First-principles data

[r2SCAN] orthorhombic HfTaGe (space group #69): atomic volume = 17.8 Å³/atom
[r2SCAN] Sc2InAl2N5 (space group C2/m): effective mass of electrons = 0.58 mₑ